Calculated properties

At the PBEsol ΔSCF on r²SCAN+rVV10 geometries level, a surface Ti atom (bonded to 5 O, and to N of the adsorbate; 0.7 Å below the adsorbate-free surface's top heavy atom; one of 2 alike) beside intact adsorbed SiH(NMe2)3 on clean anatase TiO2(101) surface (adsorbate coverage of 0.86 per nm²) (remark: its lab check passed, but had no case like this; at best metastable, as a reacted form is lower; less sure, as electrons probably drifted into a level that the hole pulls down; less sure for a transition metal in a compound) shows an EB(Ti 2p3/2) − EB(substrate Ti 2p3/2) of -0.10 eV.